DFT results

When the reaction [C2H3O2]H* + Ru(EtCp)2 → [C2H3O2]Ru(EtCp)* + EtCpH (Ru(EtCp)2 = bis(ethylcyclopentadienyl)ruthenium) at a full inhibitor layer of acetic acid (bound by AcOH + OH* → C2H3O2* + H2O; 3.9 per nm²), less one molecule per cell, on a-Ta2O5 with a surface OH coverage of 4.7 per nm² (at a gas pressure of 10 Pa, in a 1.27 nm² simulation cell) is calculated with transition-state theory on r²SCAN+rVV10 (remark: not checked against measurements; from a constrained structure, not a true saddle; one patch of a glass that a learned potential made; the slab has a lower form; with estimated vibrations), the log10 of net reaction events per site per second at 150 °C, disregarding competing reactions is -15.5, the log10 of net reaction events per site per second at 250 °C, disregarding competing reactions is -11.8 and the log10 of net reaction events per site per second at 350 °C, disregarding competing reactions is -10.3.
We ran r²SCAN on an O atom (bonded to 2 In and 2 Ga; 3.68 Å from the defect) at interstitial H (charge +1; as a hydroxyl; nearest metals Zn at 2.3 Å, In at 2.4 Å, Ga at 2.5 Å, Zn at 2.7 Å and In at 3.0 Å) in amorphous indium gallium zinc oxide with an atomic ratio of In:Ga:Zn = 4:2:3 (remark: such values missed their lab check; a learned potential made the glass; includes a lasting rearrangement of the glass) and found that its ¹⁷O QCC (C_Q) is 3.49 MHz and its asymmetry parameter η of the electric field gradient tensor is 0.89.
We ran RPBE//r²SCAN+rVV10 on the etch step (*Ge)2(*GeH)SiH + H(g) → (*Ge)2SiH2 + *GeH• (H• breaking the Si-Ge dimer bond, from the Si side) on Si0.5Ge0.5(100) (2×1) reconstruction with one H on each atom of the dimers (site with one Si atom initially bonded to one H (1.49 Å) and three Ge (2.38, 2.39, 2.44 Å), 1.22 nm² surface cell) (remark: not checked against measurements; one random arrangement of the alloy) and found that its ΔE from the separated reactants to the product is -1.28 eV.
We ran r²SCAN on HSE06 geometries on a defect pair of the gallium vacancy and the phosphorus vacancy in GaP (gallium phosphide) (charge -3, spin 1/2, about Cs symmetry, nucleus: P with 4 Ga at 2.36 to 2.37 Å, 6.03 Å from the atom with the most spin, mean of 2 alike) and found that its Voronoi spin population of the atom is 0.018 electrons.
When H interstitial at the 90° Shockley partial dislocation in Ge (germanium) (Fd-3m) (Burgers vector 1/6⟨112⟩, line along ⟨110⟩, glide plane (111), core structure: glide set, with the double-period reconstruction, one defect per 16.1 Å of line) is calculated with HSE06 on r²SCAN geometries (remark: not checked against measurements; an electronic state is unsure), the most stable charge state at the dislocation core with the Fermi level at mid-gap is -1 e, the most stable charge state in the bulk with the Fermi level at mid-gap is 1 e, the +1/-1 charge-state transition energy at the dislocation core, referenced to the bulk valence band edge is 0.31 eV and the ε(+1/-1) − E_VBM in the bulk is 0.47 eV.
When gallium-site cobalt in beta-gallium oxide (octahedral Ga site, neutral charge state, defect concentration 1 × 10²⁰ cm⁻³) is calculated with PBEsol (partly with r²SCAN force constants) + T-matrix and Boltzmann transport (remark: the same calculation in r2SCAN missed its lab check; the longest shear waves are probably too slow), the ⟨τph-def⁻¹⟩ at 1 THz is 0.086 ns⁻¹.
We ran r²SCAN+rVV10 on the etch step *MoO + *O → MoO2(g) (the Mo is an adatom, and takes O from the terrace) on Mo(110) with 8.0 O per nm² on its terrace (1.12 nm² cell) (remark: not checked against measurements; the open-shell product is less sure) and found that its overall activation energy with desorption included, taken as the largest climb from any state to a later one is 5.12 eV.
When the recoil ejection of O from the surface of α-quartz SiO2(0001) with 9.7 F per nm² (1.44 nm² slab at 0 K, O launched at 12.62 eV along the outward normal from 1.87 Å below the top atom, 2 bonds to substrate Si, single run) is calculated with r²SCAN molecular dynamics, the restoring force on O at 4.5 fs is 6.38 eV/Å, the restoring force on O at 9.67 fs is 7.21 eV/Å, the restoring force on O at 16.24 fs is 4.51 eV/Å, the restoring force on O at 25.05 fs is 2.01 eV/Å, the restoring force on O at 34.27 fs is 1.66 eV/Å and the restoring force on O at 48.98 fs is 1.13 eV/Å.
When a freestanding (001)-oriented HfO2 thin film 6 cation layers thick, cut from the ferroelectric orthorhombic Pca2_1 phase (polar along c, each face carrying 1 H2O per 26 Å² cell, with 1 H⁺ fewer on the positive face and 1 more on the negative face) is calculated with r²SCAN+rVV10 (remark: not checked against measurements), the average bond length of 2-fold coordinated O at the positive polar surface is 1.99 Å, the average Bader charge of 2-fold coordinated O on the positive polar surface is -1.28 e, the average bond length of 4-fold coordinated O at the positive polar surface is 2.20 Å, the average Bader charge of 4-fold coordinated O on the positive polar surface is -1.36 e, the d_avg(OH–cation) for 2-fold coordination at the positive polar surface is 2.23 Å and the average Bader charge qB of OH bridging 2 cations on the positively polarised face is -0.70 e.
When gas-phase dissociative attachment (e + BH(OH2) → H + B(OH2)⁻, anion made up of weakly associated fragments) is calculated with PBE0-D3(BJ)//ωB97X-D3(BJ) (remark: not checked against measurements; a structure keeps a stray imaginary mode; the neutral has a lower form), the minimum energy thermochemically required for the reaction at 0 K is -2.01 eV.
When the band of the up-and-down vibration of H bonded to three Ru (one mode per cell) at the reacting site after the step EtSH → SEt* + H* (EtSH dissociates at a bond to H) on clean Ru(0001) (simulation cell of 1.0 nm²) is calculated with r²SCAN+rVV10 (remark: not checked against measurements; the product may have lower forms), the absolute IR intensity A per cell (E-field perpendicular to the surface) is 0.0 km/mol.
We ran LC-ωPBE-D3(BJ)/SMD//B3LYP-D4 on aqueous-phase acidic hydrolysis of the silicon–nitrogen bond by H3O⁺ in silicon nitride modeled as the Si(NHSiH3)(OH)2-NHSiH3 cluster (3 additional explicit water molecules, 1 M etchant, associative mechanism) (remark: this method missed its lab check; ωB97M-V's Si-N barriers are far below those from measured etch rates) and found that its effective activation Gibbs energy at 25 °C (maximum rise above the lowest preceding minimum, reactants included) is 44.9 kJ/mol and its log10 of the reaction rate per bond in 1/s from the Eyring equation at 25 °C with 1 M etchant is 4.9.
We ran HSE on the Σ5 (430)/(100)[001] asymmetric tilt grain boundary in diamond-cubic C (remark: not checked against measurements) and found that its separation energy is 8.64 J m⁻².
We ran ωB97M-V/SMD//B3LYP-D4 on Si–H bond oxidation in Si(OH)F2-H by aqueous peracetic acid (PAA) (explicit solvation by 3 extra waters, 1 molar etchant, oxidation in more than one elementary step) (remark: this method missed its lab check; the change with temperature is unreliable; probably too high, as this functional overestimates saddles with a long O-O bond) and found that its effective activation Gibbs energy at 80 °C (maximum rise above the lowest preceding minimum, reactants included) is 94.7 kJ/mol and its log10 of the reaction rate per bond in 1/s from the Eyring equation at 80 °C with 1 M etchant is -1.1.
We ran ωB97M-V//ωB97X-D3(BJ) on gaseous GaMe2(NSi2H6) (name: (disilylamido)dimethylgallium) and found that its Ga 4p AO contribution to the excess-electron MO (optimized anion) is 49 %, its Ga 4s AO contribution to the excess-electron MO (optimized anion) is 18 %, its C 2p AO contribution to the excess-electron MO (optimized anion) is 9 %, its H 1s AO contribution to the excess-electron MO (optimized anion) is 6 %, its share of the attached electron's orbital in the relaxed anion not accounted for by the isolated atoms' occupied shells is 8 % and its r_rms of the extra electron's orbital in the relaxed anion is 2.2 Å.
We ran r²SCAN on Bi on Si's site next to interstitial H in diamond cubic Si (Fd-3m) (charge 0, C3v symmetry, local vibrational mode: the 2nd highest of 2, a bend or wag of H across its bond to Si, 2-fold degenerate) and found that its Δω_harm (H→D at the defect) is -226.8 cm^-1 and its harmonic isotopic frequency ratio ω_H/ωD (D substituted for the H atom of the defect) is 1.397.